First-principles data

Ta₅Nb₅Mn₂ in Pmmm, (1,1) superlattice by r²SCAN -> average nearest-neighbor distance around Ta (CN = 14) 2.989 Å
SrFeCoP₂ in I4̄m2 by HSE03 -> calculated energy band gap 0.00 eV
MgCu₂SnSe₄ in P4̄2m by r²SCAN -> formation energy -0.62 eV per atom
AlB2-type NbB2 in P6/mmm by BEEF-vdW -> C33 433.2 GPa, C44 222.1 GPa, Poisson's ratio from the Hill-averaged bulk and shear moduli 0.209, polycrystalline longitudinal sound velocity 9.092 km/s, speed of sound (shear waves, polycrystal) 5.513 km/s, elastic-constant Debye temperature TD 863.4 K [experiment: Debye temperature 701 K]
HfZrNi₂Si₂Ge₂ in Pmm2, (1,1) superlattice by r²SCAN -> near-Fermi-level density of states (DOS, window half-width ≈ 0.4 eV) 0.594 states/eV per atom
VWO4 in Pmn21, 2 + 2 superlattice by r²SCAN -> volume per atom 11.5 Å^3/atom
Ni4CuAu in P-3m1, 1 + 1 superlattice by SevenNet-l3i5 (machine-learned potential) -> formation energy 0.17 eV per atom
IrCd₂Sn₂ in Aea2, (1,1) superlattice by PET-OMat-S (machine-learned potential) -> arithmetic mean of the Voigt and Reuss shear moduli 8.79 GPa, Hill-averaged Young's modulus 25.19 GPa, frequency of the highest optical mode at Γ in the computed cell 165.6 cm-1, Poisson's ratio from the Hill-averaged bulk and shear moduli 0.432, polycrystalline longitudinal sound velocity 2.864 km/s, speed of sound (shear waves, polycrystal) 0.988 km/s